Simulation summary

Crystal	System	Method	Remark	E_ad (negative values indicate attraction to the surface) [eV]
H2O adsorbed on α-quartz SiO2(0001) with 9.7 × 10¹⁴ geminal silanols per cm²	molecular adsorbate, areal density 0.70 nm⁻²	RPBE-D3//r²SCAN+rVV10	the same calculation in r2SCAN+rVV10 missed its lab check	-0.38